{"compound": "free-standing ZrO2 slab (parent phase: non-polar orthorhombic Pbcn, orientation: (100), cation layers: 6)", "system": "indices for (a, b, c) = (5.0, 5.6, 5.2) Å, 1 HF(ads) per 29 Å² on each side", "method": "r²SCAN on r²SCAN+rVV10 geometries", "remark": "not checked against measurements; the Pbcn crystal isn't quite a minimum; sensitive to the arrangement of H", "magnitude of the vacuum-level offset between the two faces [eV]": 0.00}